First-principles data

formula & system & functional & remark & result \\
\hline
interstitial O near the interface of amorphous Al2O3 on amorphous In3GaZn2O8 & 2.5 Å into the amorphous In3GaZn2O8 from interface 2, bonded to 1 Ga + 2 In + 1 Zn at charge +1, bonded to 3 In + 1 Zn at charge -2 & HSE06 hybrid DFT & one site in one model; one charge is only metastable; the glass itself may hold the carrier; not converged with the cell's size; this method missed its lab check & trap energy E$_T$ − E$_V$ for the 0/-1 transition, with respect to the a-In$_3$GaZn$_2$O$_8$ valence band 2.57 eV; E$_{CBM}$(a-In$_3$GaZn$_2$O$_8$) − ε(0/-1) -0.31 eV; trap energy E$_T$ − E$_V$ for the 0/-1 transition, with respect to the a-Al$_2$O$_3$ valence band 3.06 eV; E$_{CBM}$(a-Al$_2$O$_3$) − ε(0/-1) 2.37 eV \\
C substituting for O near the a-HfO$_2$/a-In$_3$GaZn$_2$O$_8$ interface & 6.4 Å into the a-In$_3$GaZn$_2$O$_8$ from interface 2 & HSE06 hybrid DFT & one site in one model; a metastable level; the glass itself may hold the carrier; includes a wider rearrangement of the stack; this method missed its lab check & trap energy E$_T$ − E$_V$ for the +5/+4 transition, with respect to the a-In$_3$GaZn$_2$O$_8$ valence band 0.35 eV \\